compound & system & functional & remark & result \\
\hline
gas-phase protolysis Ir(acac)(CO)2 + CH3CH(CH3)OH → Ir(CH3CH(CH3)O)(CO)2 + Hacac & Hacac: acetylacetone (enol), acac: acetylacetonate & ωB97X-D3(BJ) & - & Ir-O distance (reacting bond in the first reactant) 2.04 Å; Ir-O Mayer bond order (reacting bond in the first reactant) 0.94; Hirshfeld charge on the Ir in the first reactant 0.09 e; H-O distance (reacting bond in the second reactant) 0.96 Å; H-O Mayer bond order (reacting bond in the second reactant) 0.98 \\
OH-terminated α-cristobalite SiO₂(101) with 4.9 OH nm⁻² as single silanols & reaction O-Ti(OMe)3* + H2O → O-Ti(OH)(OMe)2* + MeOH (co-reactant's ligand exchange; following O-H* + Ti(OMe)4 → O-Ti(OMe)3* + MeOH; the grafted Ti is bonded to one O and one OH of the surface), calculated in a cell of 1.63 square nanometers & HSE06-D3(BJ)//r²SCAN+rVV10 & - & calculated gap of the thin slab with its surface states (before the step) 5.65 eV; highest occupied level of the slab (before the step, relative to vacuum) -7.62 eV; lowest unoccupied level of the slab (before the step, relative to vacuum) -1.96 eV; calculated gap of the thin slab with its surface states (at the transition state) 5.84 eV; calculated gap of the thin slab with its surface states (after the step, with any gaseous product gone) 6.38 eV; highest occupied level of the slab (after the step, with any gaseous product gone, relative to vacuum) -8.11 eV \\
the aqueous cleavage of the Ge-Si bond of GeH2(SiH3)-SiH3 (a cluster model of SiGe) by OH⁻ & no further explicit waters, etchant at 1 mol/L, direct path with no adduct & DLPNO-CCSD(T)/CBS//B3LYP-D4 plus ωB97M-V/SMD solvation & this method missed its lab check; with so few waters the separated reactants lie too high, so the etchant seems too reactive & Gibbs energy of the reactant complex relative to the separated reactants (25 °C) 16.6 kJ/mol; Gibbs energy of the intermediate relative to the separated reactants (with the bond broken and a new group on the center, 25 °C) 60.0 kJ/mol; Gibbs energy of the second transition state relative to the separated reactants (H transfer, 25 °C) 83.4 kJ/mol; Gibbs energy of the product complex relative to the separated reactants (25 °C) 15.1 kJ/mol \\
ZrO₂:(Ca,W) in the polar Pca2₁ phase, on 3.12% and 3.12% of cation sites respectively & zero stress, single Zr₃₀CaWO₆₄ SQS, lowest-energy unconstrained switching path found, 32 f.u. reversed & PBEsol & not checked against measurements & switching barrier 21.1 meV per formula unit \\